First-principles data

| Crystal | Symmetry | Theory | Average volume per atom [Å³ per atom] |
|---|---|---|---|
| ordered Cs₀.₅Na₀.₅Au | P4/mmm | GGA-PBE | 30.9 |